First-principles data

Calculations on Ca2Pr3As4Br (R-3m) with r²SCAN+rVV10 yield an average volume per atom of 27.9 Å³ per atom.

Calculations on MgNiO3 (R-3) (wavelength: 193) with HSE06 with independent particles yield a HSE06 absorption coefficient at 193 nm of 105.50 per μm, an independent-particle optical dielectric constant from the HSE06 band structure of 6.11 and a Vd (HSE06 bands) of 7.4.

With r²SCAN+rVV10, we obtain for InO(NO3) (R-3) a heat of formation of -0.91 eV/atom.

Calculations on Mn2NiBe (P4/nmm) with r²SCAN yield a net spin moment of 0.11 μB/atom.

Calculations on GeOsS (P212121) with r²SCAN+rVV10 yield a shear modulus of 122 GPa and a Young modulus of 297 GPa.

Calculations on LaRu3B2 (P6/mmm) with r²SCAN yield a calculated VBM–CBM gap of 0.00 eV.

Calculations on Mg2GeS4 (Imma) with r²SCAN+rVV10 yield an energy of the next band above the CBM at the same k-point, relative to the CBM of 0.14 eV, a minimum splitting between the top two valence bands near the VBM of 0.05 eV, a hole effective mass in the lightest direction of 0.46 m_0, a hole effective mass in the heaviest direction of 10.31 m_0, a magnitude of the exchange splitting of the valence band edge of 0.00 eV and a VB1–VB2 splitting at the VBM of 0.33 eV.

With Boltzmann equation in r²SCAN+U+rVV10, we obtain for PtVF8 (Pmna) (temperature: 300) (remark: without scattering by spins) an average lattice thermal conductivity at 300 K from the Boltzmann transport equation with r2SCAN+U of 4.62 W/m·K.

With HSE06, on the structure from r²SCAN, we obtain for La2Ti4O11 (R-3c) an electronic contribution to the relative permittivity at the HSE06 level of 5.54.

With HSE06, we obtain for LiZrPtIn (F-43m) an average volume per atom of 17.1 Å³ per atom.

Calculations on Mg3GeTe (R3m) with r²SCAN+rVV10 yield a heat of formation of -0.55 eV/atom.

With HSE06, we obtain for PbSn7O16 (P2) a calculated VBM–CBM gap of 2.65 eV.

Calculations on Zr6TiN6H2 (R3m) with r²SCAN with the coupling to phonons yield an electronic heat capacity coefficient γel (r2SCAN functional) of 6.38 mJ/(mol K²).

With r²SCAN, we obtain for TmScO3 (R-3) an average volume per atom of 12.6 Å³ per atom.

Calculations on a (401) slab of Sc3Ga2Al6Ge (C2/m) with r²SCAN yield a work function of 4.26 eV.

With r²SCAN+rVV10, we obtain for Ca6BiSbN2 (Fm-3m) a theoretical density of 4.37 g/cc, a decomposition energy ΔEd (compound minus competing phases) of 1 meV per atom and a crystal binding energy relative to isolated atoms of 4.12 eV/atom.

With r²SCAN+rVV10, we obtain for Sc2SnSe6 (P-31m) a theoretical density of 5.07 g/cc, a decomposition energy ΔEd (compound minus competing phases) of 207 meV per atom, a crystal binding energy relative to isolated atoms of 4.16 eV/atom and a DOS(EF) of 0.85 per eV per atom.

Calculations on PbSe (I41/amd) (carriers: electrons) with HSE06 yield a minimum eigenvalue of the electron effective mass tensor at the HSE06 level of 0.17 m_0, a largest principal electron effective mass (HSE06) of 1.06 m_0, an assured conduction-band density of states effective mass at the HSE06 level of 0.61 m_0, a Nv*K* (electrons, HSE06) of 4.3, an assured electron complexity factor (HSE06) of 4.3 and a minimum same-k energy spacing from the lowest conduction band to the next near the conduction band minimum in HSE06 of 0.07 eV.

Calculations on SrAg2Si2 (I4/mmm) with r²SCAN yield a heat of formation of -0.31 eV/atom.

With r²SCAN, we obtain for Ni5Ge3 (C2/c) a net spin moment of 0.00 μB/atom.

Calculations on Cs3Mg3VW3O16 (R3c) (element: Mg) with harmonic phonons in HSE06 (as a correction to r²SCAN's) (remark: relaxed again to a c axis 9% longer than its try's) yield a per-axis RMS thermal displacement of Mg atoms at 0 K from HSE06 of 0.0534 Å and a per-axis RMS thermal displacement of Mg atoms at 298 K from HSE06 of 0.124 Å.

With HSE06, we obtain for SrCeCu2O4 (C2/m) (temperature: 300, grain: 50) a κph at 300 K along the most thermally conductive direction, from the BTE at the HSE06 level of 16.39 W/m·K, a κL,avg (300 K, isotopically pure, BTE, HSE06) of 11.78 W/m·K, a fractional four-phonon scattering rate Γ4/Γ_tot of heat-carrying phonons at 300 K from the HSE06 Boltzmann transport equation (BTE) of 7.7 %, a Λ50 at 300 K (phonon BTE, HSE06) of 106.6 nm, a κL along a at 300 K (HSE06, BTE) of 16.12 W/m·K and a lattice thermal conductivity along the b axis at 300 K from the Boltzmann transport equation with HSE06 of 10.18 W/m·K.

Calculations on Li3CuS8 (P21212) with r²SCAN, for the best-conducting or the mean polarisation yield a lowest plasmon energy (best-conducting or mean polarization) of 2.91 eV.

Calculations on CuAl2-type FeGe2 (double counting: fixed, bands: r2scan, kelvin: 600) with r²SCAN+DMFT at 600 K with a fixed double counting, paramagnetic, with an assumed rate for phonons yield a ρ_DMFT(600 K) of 72 μΩ·cm.

Calculations on TlSr2Sm2Ni2O9 (Fmm2) with r²SCAN (remark: 4f moments left out) yield a largest site-resolved magnetic moment of 1.23 Bohr magnetons, a magnetization of 0.00 T, an absolute value of the spin polarization at EF of 0.00 % and a lowest energy among non-FM spin configurations, referenced to FM of -5 meV per magnetic atom.

With r²SCAN+rVV10, we obtain for LuYGeAs (R3m) a theoretical density of 7.20 g/cc, a decomposition energy ΔEd (compound minus competing phases) of 125 meV per atom, a crystal binding energy relative to isolated atoms of 5.26 eV/atom and a DOS(EF) of 0.45 per eV per atom.

With r²SCAN, we obtain for LiScMg2B8 (P6/mmm) a net spin moment of 0.00 μB/atom.

With r²SCAN+U, we obtain for MgZnNi3O8 (R-3m) a net spin moment of 0.00 μB/atom.

Calculations on RuIr3BeSi2 (Pnma) with r²SCAN yield a shear modulus of 129 GPa and a Young modulus of 336 GPa.

Calculations on Cd4BeSe5 (I-4) with Boltzmann equation in r²SCAN+rVV10 yield a relative coherence contribution to the lattice thermal conductivity at 300 K (BTE, r2SCAN) of 2.60 %, a κL,max/κL,min at 300 K (r2SCAN, BTE) of 1.24, a lowest principal lattice thermal conductivity at 300 K from the phonon Boltzmann equation with r2SCAN force constants of 3.33 W/m·K, an average phonon linewidth-to-frequency ratio at 300 K from the Boltzmann transport equation with r2SCAN of 1.44 % and a r²SCAN+rVV10 κl,avg at T = 300 K of 3.9 W/m·K.

Calculations on LiMgMn2GeAs (P4/nmm) with r²SCAN yield a largest site-resolved magnetic moment of 3.80 Bohr magnetons, a magnetization of 0.00 T, an absolute value of the spin polarization at EF of 0.00 % and a lowest energy among non-FM spin configurations, referenced to FM of -294 meV per magnetic atom.

Calculations on rhombohedral Cr2S3 (temperature: 300) with Boltzmann equation in the hybrid HSE06 yield a mean phonon Γ/ω (HSE06, 300 K) of 0.5 % and a relative coherence contribution to the lattice thermal conductivity at 300 K (BTE, HSE06) of 0.85 %.